Task: estimate the HSE06 ΔSCF on r2SCAN+rVV10 geometries result for an F atom (bonded to C; one of 3 alike) of intact adsorbed CF3COOH on F-terminated m-HfO2(-111) (18.3 F nm⁻²) (coverage 0.76 per nm²) (remark: its lab check passed, but had no case like this; the surface is metastable, as it has a lower form; a bond of the surface opens).
Answer: F 1s core ionization energy (relative to the vacuum level of the surface with no adsorbate, calibrated using one experimental peak) 694.56 eV